DFT results

aqueous half-reaction [MoOCl2(OH)2(H2O)]⁻ + H⁺ + e⁻ ⇌ [MoCl2(OH)3(H2O)]⁻ by r2SCAN-D4/SMD//B3LYP-D4 with no outer waters (remark: the same calculation in ωB97M-V/SMD missed its lab check; the method's mean absolute error on like measurements is 0.26 V) => E° vs SHE -0.39 V
aqueous half-reaction [SnCl4(H2O)2] + 2 e⁻ ⇌ [SnCl4]²⁻ + 2 H2O by ωB97M-V/C-PCM//B3LYP-D4 with no outer waters and a literature proton hydration energy (remark: the same calculation in ωB97M-V/SMD missed its lab check) => E° vs SHE 0.46 V
aqueous half-reaction [AsO2(OH)2]⁻ + 2 H⁺ + 2 e⁻ ⇌ [AsO(OH)2]⁻ + H2O by r2SCAN-D4/SMD//B3LYP-D4 with no outer waters (remark: the same calculation in ωB97M-V/SMD missed its lab check; the method's mean absolute error on like measurements is 0.26 V) => E° vs SHE 0.25 V
the aqueous half-reaction [VO2F2]⁻ + H2O + H⁺ + e⁻ ⇌ [VOF2(OH)(H2O)]⁻ by ωB97M-V/SMD//B3LYP-D4 with no outer waters (remark: this method missed its lab check; the method's mean absolute error on like measurements is 0.49 V) => E° vs SHE 0.64 V
aqueous half-reaction [V(OH)(H2O)5]²⁺ + H⁺ + e⁻ ⇌ [V(H2O)6]²⁺ by PBE0-D3(BJ)/SMD//B3LYP-D4 with 12 explicit outer waters (remark: the method's mean absolute error on like measurements is 0.19 V) => E° vs SHE -0.04 V
the aqueous half-reaction [MoOF3(H2O)2] + H⁺ + e⁻ ⇌ [MoF3(OH)(H2O)2] by ωB97M-V/C-PCM//B3LYP-D4 with no outer waters (remark: the same calculation in ωB97M-V/SMD missed its lab check) => E° vs SHE -0.17 V
the aqueous half-reaction [VO(OH)3] + H2O + e⁻ ⇌ [VO(OH)3(H2O)]⁻ by LC-ωPBE-D3(BJ)/SMD//B3LYP-D4 with no outer waters and a literature proton hydration energy (remark: the same calculation in ωB97M-V/SMD missed its lab check; the method's mean absolute error on like measurements is 0.44 V) => E° vs SHE -0.01 V
aqueous half-reaction [Cu(C6H5O7)(H2O)3]⁻ + e⁻ ⇌ [Cu(C6H5O7)(H2O)]²⁻ + 2 H2O, ligand, in any protonation state: citrate by ωB97M-V/C-PCM//B3LYP-D4 with no outer waters and a literature proton hydration energy (remark: the same calculation in ωB97M-V/SMD missed its lab check) => E° vs SHE 0.04 V
aqueous half-reaction [MoOF5]⁻ + e⁻ ⇌ [MoOF5]²⁻ by PBE0-D3(BJ)/SMD//B3LYP-D4 with 12 explicit outer waters (remark: the method's mean absolute error on like measurements is 0.19 V) => E° vs SHE 1.01 V
the aqueous half-reaction [Ir(OH)2(H2O)4]²⁺ + H⁺ + e⁻ ⇌ [Ir(OH)(H2O)5]²⁺ by PBE0-D3(BJ)/SMD//B3LYP-D4 with 12 explicit outer waters (remark: the method's mean absolute error on like measurements is 0.19 V) => E° vs SHE 1.04 V
aqueous half-reaction [VF(H2O)5]²⁺ + e⁻ ⇌ [VF(H2O)5]⁺ by PBE0-D3(BJ)/SMD//B3LYP-D4 with no outer waters and a literature proton hydration energy (remark: the same calculation in ωB97M-V/SMD missed its lab check; the method's mean absolute error on like measurements is 0.38 V) => E° vs SHE -0.19 V
aqueous half-reaction [Cu(CHN4)(H2O)4]⁺ + e⁻ ⇌ [Cu(CHN4)(H2O)2] + 2 H2O, ligand, in any protonation state: tetrazolate by r2SCAN-D4/SMD//B3LYP-D4 with 12 explicit outer waters (remark: the method's mean absolute error on like measurements is 0.30 V) => E° vs SHE 0.10 V